When heavily Cl-doped GaN (P6₃mc) at a doping level of 6.1×10²⁰ cm⁻³ (1.39% of N replaced) (periodic array of neutral dopants, at the undoped r2SCAN lattice, site symmetry 3m) is calculated with r²SCAN (remark: not checked against measurements), the average Cl nearest-neighbor distance is 2.384 angstrom, the shortest Cl nearest-neighbor distance is 2.374 angstrom, the maximum nearest-neighbor (NN) distance d_max of Cl is 2.413 angstrom, the Cl offset from the regular lattice position is 0.04 angstrom and the mean NN distance d_NN of the replaced atom (undoped host) is 1.948 angstrom.